According to PBEsol, GaSbSeTe2 (No. 5) has a density of states within about 0.2 eV of the Fermi energy of 0.233 states/eV per atom.
According to PBEsol+U, TbOF (Cmme) has a net spin moment of 0.00 μ_B/atom.